When ordered Si₀.₅Sn₀.₅ (space group Cm) is calculated with GGA-PBEsol, the lattice parameter a is 10.37 Å, the unit-cell edge length b is 10.66 Å, the lattice parameter c is 3.051 Å, the ρ is 5.779 g cm⁻³, the nearest-neighbor distance averaged over all atoms is 2.611 Å and the conventional unit-cell parameter β is 90.00 degrees.
We ran HSE on MgHgO2 (space group R-3m) and found that its lattice parameter a is 3.217 Å, its lattice parameter c is 18.07 Å, its ρ is 7.904 g cm⁻³, its nearest-neighbor distance averaged over all atoms is 2.017 Å, its shortest Mg–X distance (X in the first shell) is 2.124 Å and its distance from magnesium to the furthest atom in its first coordination sphere is 2.124 Å.
When Ag2ZnGeSe4 (space group I-4) is calculated with N12-SX, the calculated band gap Eg is 1.21 eV.
When AuGeSb (space group P3m1) is calculated with PET-OMat-S (machine-learned potential) (remark: doubtful: it relaxed to a cell whose proportions differ from the given one's by over 8%), the lowest optical-branch frequency at the BZ center (negative for an imaginary mode) is 62.75 1/cm.
We ran CHGNet 0.3.0 (machine-learned potential) on cubic cesium calcium tribromide (under uniaxial strain of +0.5% in the [001] direction) and found that its volume is 38.7 Å³ per atom.
We ran PET-OMat-S (machine-learned potential) on Al₃Ga₂InAs₆ (space group P3m1) and found that its E_form is -0.37 eV/atom.
When TiSiC₂ (space group P4̄m2) (at a pressure of 1.5 GPa) is calculated with PBEsol on HSE06 bands+SOC (remark: doubtful: the differences between the cells may be largely numerical noise or rounding), the orientation-averaged electron mobility at 300 K is 981.8 cm2/V·s, the basal-plane electron mobility at 300 K is 633.0 cm2/V·s and the electron mobility along the c axis at 300 K is 1679 cm2/V·s.
When Ni₄RhNb (space group F4̄3m) is calculated with PET-OMat-S (machine-learned potential), the VRH shear modulus G is 104.0 GPa, the Young's modulus (Voigt–Reuss–Hill average) is 269.3 GPa, the elastic constant C11 is 351.9 GPa, the elastic constant C12 is 151.0 GPa, the elastic constant C44 is 106.5 GPa and the Poisson's ratio νH in the Hill approximation is 0.294.
When ordered Cd₀.₅Zn₀.₅Te (space group R3m) is calculated with SG4, the volume is 31.0 Å³ per atom.
We ran r2SCAN+rVV10 on Ge2MnSe4 (space group R-3m) (at 2 GPa) and found that its volume is 21.0 Å³ per atom.
When ZrAs₂O₆F₂ (space group P3̄m1) (at a pressure of 2 GPa) is calculated with HSE06+D3, the calculated smallest valence-to-conduction band gap at the same k-point is 5.787 eV.
When AlBP₂ (space group P4̄m2) (-0.5% (001) biaxial strain) is calculated with B3LYP, the calculated band gap Eg is 2.01 eV.